Simulation summary

[GGA-PBEsol] B33 ZrNi, at 15 GPa: longest Ni–X distance (X = first-shell neighbor) = 2.660 Å, ΔV/V0 = -8.148 %